compound & space group & functional & DOS within ~0.4 eV of EF [states/eV per atom] \\
\hline
ZrHfSbAs & #187 & DFT-r2SCAN & 0.287 \\